β-Si$_{3}$N$_{4}$(0001) functionalized with 6.0 NH$_{2}$ and 6.0 NH per square nanometer, reaction N-H* + BF3 → N-BF2* + HF (first ligand exchange), calculated in a cell of 1.50 square nanometers | RPBE//r2SCAN+rVV10 (remark: r2SCAN+rVV10 missed its lab check on barriers; a lower path may exist) | intrinsic activation energy (adsorbed state to transition state): 1.85 eV | transition state energy E$_{TS}$ referenced to the non-interacting reactants: 1.06 eV | reverse barrier from the adsorbed products: 0.82 eV
hydroxylated α-cristobalite SiO$_{2}$(101) (single silanols, 4.9 OH/nm²), reaction O-Zr(NEtMe)(OH)2* + H2O → O-Zr(OH)3* + HNEtMe (co-reactant's ligand exchange; following O-H* + Zr(NEtMe)4 → O-Zr(NEtMe)3* + HNEtMe and then O-Zr(NEtMe)3* + H2O → O-Zr(NEtMe)2(OH)* + HNEtMe and then O-Zr(NEtMe)2(OH)* + H2O → O-Zr(NEtMe)(OH)2* + HNEtMe; the grafted Zr is bonded to one O and one OH of the surface), calculated in a cell of 1.63 square nanometers | RPBE//r2SCAN+rVV10 (remark: r2SCAN+rVV10 missed its lab check on barriers) | intrinsic activation energy (adsorbed state to transition state): 0.19 eV | transition state energy E$_{TS}$ referenced to the non-interacting reactants: 0.11 eV | reverse barrier from the adsorbed products: 0.87 eV | largest energy rise from any state to any later state along the reaction coordinate, including product desorption: 0.19 eV
clean Ge(111)-2×2 with adatoms, reaction SnCl4(g) → SnCl3* + Cl* (dissociative adsorption; SnCl3 goes to the Ge rest atom and Cl to the Ge adatom) at an adatom and the nearest rest atom (bare Ge and bare Ge), 1.66 nm² cell | r2SCAN+rVV10 (remark: this method missed its lab check on barriers) | ΔE‡ (from the adsorbed state): 0.04 eV | relative energy of the transition state (zero = separated reactants): -1.18 eV | activation energy for the back reaction: 0.86 eV
Si(111) with each surface Si atom capped by one hydrogen atom, reaction Si-H* + Zr(NMe2)4 → Si-Zr(NMe2)3* + HNMe2 (ligand exchange on a hydrogen-ended surface), calculated in a cell of 1.15 square nanometers | HSE06-D3(BJ)//r2SCAN+rVV10 (remark: not checked against measurements; a lower path may exist) | intrinsic activation energy (adsorbed state to transition state): 0.56 eV | transition state energy E$_{TS}$ referenced to the non-interacting reactants: -0.23 eV | reverse barrier from the adsorbed products: 0.59 eV | largest energy rise from any state to any later state along the reaction coordinate, including product desorption: 0.56 eV
amorphous InGaZnO$_{4}$ with an areal OH density of 6.9 groups/nm², reaction O-H* + Si2Cl6 → O-Si(SiCl3)Cl2* + HCl (first ligand exchange; SiCl3 = trichlorosilyl), cell cross-section 1.16 nm² parallel to the surface | RPBE//r2SCAN+rVV10 (remark: r2SCAN+rVV10 missed its lab check on barriers; a barrierless path may exist; a higher saddle may lie on the way; a lower path may exist; a more strongly bound state lies off this path; one patch of a glass that a learned potential made) | ΔE‡ (from the adsorbed state): 0.05 eV
clean Ge(001)-2×1, reaction AsH2C(CH3)3(g) → AsHC(CH3)3* + H* (dissociative adsorption; AsHC(CH3)3 goes to the Ge atom and H to the Sn atom) at the two atoms of one dimer (bare Ge and bare Sn), 2.56 nm² cell | rev-vdW-DF2//r2SCAN+rVV10 (remark: r2SCAN+rVV10 missed its lab check on barriers) | ΔE‡ (from the adsorbed state): 0.90 eV | relative energy of the transition state (zero = separated reactants): -0.18 eV | activation energy for the back reaction: 0.91 eV
Si0.5Ge0.5(100)-(2×1), with one H on each dimer atom, etch step Cl2(g) → Cl (on a further Ge) + Cl (on a further Si), with the surface's Si-Ge parted (the first reaction of Cl2 near the Si-Ge dimer bond of (*Ge)2(*GeH)SiH), near the site: one Ge atom starts bonded to H at 1.54, Si at 2.40, Si at 2.41, Si at 2.44 Å, 1.22 nm² cell | rev-vdW-DF2//r2SCAN+rVV10 (remark: r2SCAN+rVV10 missed its lab check on barriers; another bond may react more easily; one random arrangement of the alloy) | barrier height measured from the adsorbed state: 0.18 eV | apparent activation barrier relative to the separated reactants: -0.08 eV | energy barrier for the back reaction: 2.96 eV | overall energy barrier (largest energy rise from any state to any later state): 0.18 eV
OH-functionalized amorphous HfO$_{2}$ (6.7 groups/nm²), reaction O-Zr(C5H5)(NMe2)2* + H2O → O-Zr(C5H5)(NMe2)(OH)* + HNMe2 (co-reactant's ligand exchange; following O-H* + ZrCp(NMe2)3 → O-Zr(C5H5)(NMe2)2* + HNMe2; the grafted Zr is bonded to one O and one OH of the surface), calculated in a cell of 1.19 square nanometers | r2SCAN+rVV10 (remark: this method missed its lab check on barriers; one patch of a glass that a learned potential made) | intrinsic activation energy (adsorbed state to transition state): 0.57 eV | transition state energy E$_{TS}$ referenced to the non-interacting reactants: -0.35 eV | activation energy of the back reaction from an intermediate: 0.80 eV | largest energy rise from any state to any later state along the reaction coordinate, including product desorption: 0.71 eV
hydroxylated rutile SnO$_{2}$(110) with terminal OH at 4.7 nm⁻² and bridging OH at 4.7 nm⁻², reaction OH* + EtOH → OEt* + H2O (surface group's replacement), cell cross-section 1.29 nm² parallel to the surface | r2SCAN+rVV10 (remark: not checked against measurements; a lower path may exist; sensitive to the slab's thickness) | ΔE‡ (from the adsorbed state): 0.96 eV | relative energy of the transition state (zero = separated reactants): 0.23 eV | reverse barrier from the adsorbed products: 0.80 eV
amorphous Al$_{2}$O$_{3}$ with 7.2 F/nm², ligand transfer F* + SiCl(CH3)3 → Cl* + SiF(CH3)3, which hands Cl to a top Al atom (originally bonded to 2 O and 2 F), simulation cell with a 1.11 nm² cross-section parallel to the surface | HSE06-D3(BJ)//r2SCAN+rVV10 (remark: r2SCAN+rVV10 missed its lab check on barriers; one patch of a glass that a learned potential made; the barrier may be largely the molecule's release from another site; the surface is metastable, as it has a lower form) | barrier height measured from the adsorbed state: 1.03 eV | apparent activation barrier relative to the separated reactants: 0.10 eV | reverse barrier from the adsorbed products: 0.75 eV
TiN(100) surface without adsorbates, reaction AlCl3 → AlCl2* + Cl* (dissociative adsorption), cell cross-section 1.16 nm² parallel to the surface | rev-vdW-DF2//r2SCAN+rVV10 (remark: r2SCAN+rVV10 missed its lab check on barriers; its electronic state is in doubt) | ΔE‡ (from the adsorbed state): 1.15 eV
diamond(001)-2×1, otherwise covered with H, reaction H(g) + Cl* → HCl(g) (abstraction by a radical) at a surface C atom, next to an H-covered C atom, in-plane cell area 1.01 nm² | rev-vdW-DF2//r2SCAN+rVV10 (remark: r2SCAN+rVV10 missed its lab check on barriers) | ΔE‡ (from the adsorbed state): 0.07 eV | relative energy of the transition state (zero = separated reactants): -0.02 eV | reverse barrier from the adsorbed products: 0.82 eV | overall barrier height, largest energy difference between any state and a later, higher one, counting desorption: 0.18 eV
clean GaAs(001)-(2×4)β2, reaction AsH2C(CH3)3(g) → AsHC(CH3)3* + H* (dissociative adsorption) at the two atoms of one dimer (bare As and bare As), top-layer dimer, 2.55 nm² cell | RPBE//r2SCAN+rVV10 (remark: r2SCAN+rVV10 missed its lab check on barriers; a higher saddle may lie on the way; the adsorbed state is at another site) | ΔE‡ (from the adsorbed state): 2.12 eV
otherwise clean GaN(10-10), reaction N2H4(g) + C2H5* → N2H3* + C2H6(g) (exchange with a surface group; the molecule's H atom bonds to the surface group's C atom, and the rest of the molecule stays on the surface) at a surface Ga atom, a neighbouring N bears H, 1.32 nm² cell | HSE06-D3(BJ)//r2SCAN+rVV10 (remark: not checked against measurements) | ΔE‡ (from the adsorbed state): 2.06 eV | relative energy of the transition state (zero = separated reactants): -0.05 eV | reverse barrier from the adsorbed products: 0.80 eV
H-free amorphous silicon oxycarbide with 9 at.% C (Si$_{42}$C$_{10}$O$_{64}$ model), reaction Si-O + CH3OH → Si-OCH3 + H-O of one molecule with one Si-O bond, one bond chosen as representative, 1.67 Å long, coordination 3 O + 1 C at the attacked Si and 2 Si at the leaving O, angle at that O 131° | r2SCAN+rVV10 (remark: barely checked against measurements; the glass is a bond-switching model; other bonds change too; probably about 0.2 eV too low, to judge by coupled cluster on molecules; includes the molecule's move from another atom, where it may react more easily) | activation energy relative to the molecule's lowest-energy state next to the bond: 2.44 eV
otherwise clean GaSb(110), reaction AsH2C(CH3)3(g) + Cl* → AsHC(CH3)3* + HCl(g) (exchange with a surface group; the molecule's H atom bonds to the surface group's Cl atom, and the rest of the molecule stays on the surface) at a surface Ga atom, a neighbouring Sb bears H, 1.58 nm² cell | r2SCAN+rVV10 (remark: not checked against measurements) | ΔE‡ (from the adsorbed state): 1.24 eV | relative energy of the transition state (zero = separated reactants): 0.03 eV | reverse barrier from the adsorbed products: 0.10 eV | overall barrier height, largest energy difference between any state and a later, higher one, counting desorption: 1.67 eV
clean Ir(111), reaction SiMe3(NMe2) → SiMe3* + NMe2* (dissociative adsorption), cell cross-section 1.02 nm² parallel to the surface | RPBE//r2SCAN+rVV10 (remark: r2SCAN+rVV10 missed its lab check on barriers; a structure isn't fully relaxed) | ΔE‡ (from the adsorbed state): 1.32 eV | relative energy of the transition state (zero = separated reactants): 2.00 eV | reverse activation barrier with an intermediate as starting state: 1.60 eV | overall activation energy, largest rise from any state to a later one: 2.00 eV
hydroxylated anatase TiO$_{2}$(001), OH_t density = 4.7 nm⁻² (t = terminal), reaction O-Ti(OtBu)3* + H2O → O-Ti(OH)(OtBu)2* + tBuOH (co-reactant's ligand exchange; following O-H* + Ti(OtBu)4 → O-Ti(OtBu)3* + tBuOH; the grafted Ti is bonded to one O and one OH of the surface), cell cross-section 1.28 nm² parallel to the surface | HSE06-D3(BJ)//r2SCAN+rVV10 (remark: r2SCAN+rVV10 missed its lab check on barriers) | ΔE‡ (from the adsorbed state): 0.47 eV | relative energy of the transition state (zero = separated reactants): -0.14 eV | reverse barrier from the adsorbed products: 0.02 eV